[optB88-vdW//rev-vdW-DF2] Al(CH3)3 adsorbed on Al-terminated θ-CuAl2(001) precovered with 2.2 hfac per nm², 1.83 nm² cell, hfac: hexafluoroacetylacetonate (remark: the same calculation in rev-vdW-DF2 missed its lab check on clean surfaces; the layer rearranges into a lower form than its reference; the search may have missed a lower arrangement of the layer; the clean surface's cell may differ in width; it binds differently on the clean surface): adsorption energy penalty vs. the clean surface (positive = weaker binding) = 0.26 eV
[RPBE//rev-vdW-DF2] CHOH adsorbed on Mo(110) precovered with 2.3 (Cp) per nm², 1.75 nm² cell (remark: the same calculation in rev-vdW-DF2 missed its lab check on clean surfaces; an adsorbed state may be short-lived; the clean surface's cell may differ in width): adsorption energy penalty vs. the clean surface (positive = weaker binding) = 0.23 eV